Calculated properties

Sr2ZrTiO6 in I4/m by DFT-PBEsol => relative energy vs. the P4/mmm polymorph -35.18 meV/atom